DFT results

PtNiSi (space group F-43m)
functional: DFT (PBEsol)
density of states within about 0.2 eV of the Fermi energy: 0.539 states/eV per atom
average Fermi velocity: 5.496 10⁵ m/s

calcite-type ScBO<sub>3</sub>, +2% biaxial strain in the (11-20) plane, other dimensions held
functional: DFT (PBE)
nearest-neighbor distance averaged over all atoms: 1.549 angstrom
minimum distance from B to its nearest neighbors: 1.393 angstrom
longest B–X distance (X = first-shell neighbor): 1.396 angstrom